| compound | symmetry | system | method | result |
|---|---|---|---|---|
| FeMoN2 | Cm | - | r2SCAN | heat of formation -0.38 eV atom⁻¹ |
| monoclinic Cs<sub>2</sub>Be<sub>2</sub>PtSe<sub>4</sub> | C2/m, monoclinic | - | r2SCAN | volumetric mass density 5.68 g/cm3; cohesion energy 3.77 eV atom⁻¹ |
| orthorhombic Rb<sub>4</sub>BaCdO<sub>4</sub> | Cmc2<sub>1</sub>, orthorhombic | - | r2SCAN | heat of formation -1.46 eV atom⁻¹ |
| monoclinic Rb<sub>2</sub>Mn<sub>4</sub>S<sub>5</sub> | C2/m, monoclinic | - | PBE | mean atomic volume 25.8 Å^3/atom |
| Pb2SnS4 | Pbam | - | r2SCAN | mean atomic volume 26.2 Å^3/atom |
| tetragonal BaSrCuHgO<sub>4</sub> | P4mm, tetragonal | transition: Néel | PBE+U linear response, mean field | mean-field T_N from linear-response exchange constants 399 K |
| tetragonal CsBrF | I4/mmm, tetragonal | - | r2SCAN | computed minimum vertical gap between the valence and conduction bands 2.95 eV |
| monoclinic K<sub>3</sub>Mn<sub>2</sub>Ge<sub>2</sub>O<sub>8</sub> | C2, monoclinic | - | PBE | maximum on-site magnetic moment 3.41 μB; saturation magnetization 0.40 T; unsigned degree of spin polarisation at E<sub>F</sub> 100 %; energy of the lowest non-ferromagnetic order relative to the ferromagnetic state 0.0 meV per magnetic atom |